Calculated properties

crystal & space group & method & average nearest-neighbor distance at the 6-coordinate Cd site [Å] \\
\hline
Li$_{8}$SrCdB$_{4}$O$_{12}$ & P2/m, #10 & DFT (PBE) & 2.369 \\
Cd$_{5}$Se$_{4}$Te & C2/m, #12 & DFT (PBEsol) & 2.852 \\
Cd$_{4}$CuGaO$_{6}$ & P2/m, #10 & DFT (PBEsol) & 2.355 \\
Cd4SSeTe2 & C2/m & DFT (PBE) & 2.935 \\